Computed values

Within PBEsol, neutral Hᵢ in NbWCo₄ [#164] (36-atom supercell, elemental reference states) is found to have a formation enthalpy of 0.09 eV.